Calculations on monoclinic Hf3Ti3Mo2N4 (C2, No. 5) with rev-vdW-DF2 yield a density of states N(E) averaged over approximately E_F ± 0.4 eV of 0.590 states/eV per atom.

Calculations on a (11-20) slab of trigonal Al2PAs (P3m1, No. 156) (t_film = 7.8 Å) with HSE06@PBE yield a VBM depth below vacuum of 6.1 eV.

Calculations on In replacing Sn (In_Sn) in monoclinic SnSi3CGe3 (Cm, No. 8) (1-in-4 replacement) with DFT-PBE yield a lattice constant a of 7.779 Å, a lattice parameter b of 7.576 Å, a unit-cell edge length c of 6.607 Å, a mean dopant–nearest-neighbour distance of 2.280 Å and a change in average atomic volume of -0.165 %.

Calculations on a sheet of NbMoS2Se2 with DFT-PBEsol (remark: doubtful) yield a density of states N(E) averaged over approximately E_F ± 0.4 eV of 0.499 states/eV per atom.

With rVV10, we obtain for a neutral He interstitial in MoTe2 (P21/m) (24-atom cell) a density of states N(E) averaged over approximately E_F ± 0.4 eV of 0.374 states/eV per atom.

With DFT-PBEsol, we obtain for rhombohedral CoNiZrTiO6 (R3, No. 146) a net spin moment of 0.5 Bohr magnetons per atom.

Calculations on tetragonal WMoO6 (P4mm, No. 99) with DFT (r2SCAN) yield a calculated widest band gap in the vicinity of the Fermi level of 0.457 eV and a calculated energy gap between occupied and unoccupied states of 0.457 eV.

With DFT-PBE, we obtain for the (110) surface of AlSb (Cmcm) (16.7 Å film) (remark: doubtful: it includes the strain energy of another functional's geometry) an E_surf of 0.3 J/m².

Calculations on face-centered cubic Pd with PBE+D2 (remark: doubtful: the average over energy may be far from the value at the Fermi level itself, and can even change the other way) yield a density of states N(E) averaged over approximately E_F ± 0.4 eV of 1.573 states/eV per atom.

Calculations on tetragonal MoNi4 (I4/m, No. 87) with DFT-PBEsol yield a ΔE_f of -0.1 eV/atom.

With DFT (LDA), we obtain for a neutral vacant Cr site (Va_Cr) in a sheet of CrOCl (relative to the pure elements, supercell of 24 atoms) a defect formation energy of 2.3 eV.

Calculations on a (11-20) slab of rhombohedral B2NP (R3m, No. 160) (t_film = 8.7 Å) with DFT (r2SCAN) yield an electron affinity of 4.4 eV.

Measurements on ZnS (sphalerite, F-43m) find a band gap of 3.67 eV. Calculations on 9R-ZnS (R3m) with hybrid DFT (HSE06) yield a calculated electronic band gap of 3.7 eV.

Calculations on a (11-20) slab of rhombohedral GaAl3PAs3 (R3m, No. 160) (t_film = 6.0 Å) with PBE+D3(BJ) yield a calculated minimum direct band gap of 0.391 eV.

With optB86b-vdW, we obtain for a (010) slab of monoclinic SnGeTe2 (Cm, No. 8) (t_film = 8.6 Å) (remark: doubtful: it includes the strain energy of another functional's geometry) an E_surf of 0.4 J/m².

With PBE+D3, we obtain for Hg replacing Al (Hg_Al) in orthorhombic AlBN2 (Pmc21, No. 26) (25% Hg doping) a M_tot per cell of 0.996 μB and a largest on-site spin moment of 0.344 μB.